Simulation summary

amorphous InGaZnO4 (a-InGaZnO4), O atom (bonded to 1 In, 1 Ga and 2 Zn; 3.66 Å from the defect) at interstitial H (charge +1; as a hydroxyl; nearest metals Zn at 2.4 Å, Ga at 2.5 Å, In at 2.8 Å, In at 2.9 Å and Zn at 2.9 Å)
functional: DFT-r2SCAN
remark: not checked against measurements; a learned potential made the glass; includes a lasting rearrangement of the glass; without the cell's charged background, about 0.2 eV higher per unit of positive charge; with the core hole its sign may differ
initial-state chemical shift of the O 1s binding energy from its mean in the defect-free film: 0.75 eV
ΔEB(O 1s, initial state) with respect to the same site in the defect-free cell: 0.11 eV

amorphous mixed oxide of indium, gallium and zinc in the atomic proportions 3:1:2, O atom (bonded to 3 In and 1 Zn; 2.75 Å from the defect) at interstitial H (charge +1; as a hydroxyl; nearest metals Zn at 2.5 Å, Ga at 2.5 Å, In at 2.6 Å, In at 2.8 Å and In at 2.9 Å)
functional: DFT-r2SCAN
remark: not checked against measurements; a learned potential made the glass; without the cell's charged background, about 0.2 eV higher per unit of positive charge; with the core hole its sign may differ
initial-state chemical shift of the O 1s binding energy from its mean in the defect-free film: -0.02 eV
ΔEB(O 1s, initial state) with respect to the same site in the defect-free cell: -0.12 eV

amorphous mixed oxide of indium, gallium and zinc in the atomic proportions 1:3:2, O atom (neighbours Ga at 1.86 Å (which has 4 O), Zn at 1.94 Å (4 O), In at 2.14 Å (5 O)), defect-free, quenched sample 5
functional: DFT-r2SCAN
remark: not checked against measurements; a learned potential made the glass
initial-state chemical shift of the O 1s binding energy from its mean in the defect-free film: -0.23 eV

amorphous In2O3 (a-In2O3), O atom (bonded to 4 In; 2.84 Å from the defect) at interstitial H (charge -1; as H on metal; nearest metals In at 1.8 Å, In at 2.0 Å, In at 2.2 Å, In at 3.0 Å and In at 3.4 Å)
functional: DFT-r2SCAN
remark: not checked against measurements; a learned potential made the glass; usually not the lowest form at this charge; includes a lasting rearrangement of the glass; without the cell's charged background, about 0.2 eV higher per unit of positive charge; with the core hole its sign may differ
initial-state chemical shift of the O 1s binding energy from its mean in the defect-free film: 0.07 eV
ΔEB(O 1s, initial state) with respect to the same site in the defect-free cell: 0.15 eV